Calculated properties

## Mn4Pt3Ni in P4/mmm, on the lattice of Mn4Co3Ni
PBEsol+DMFT results
largest paramagnetic-state d-shell local moment at long times: 3.485 μB
max. d-shell μ$_{inst}$: 3.650 μB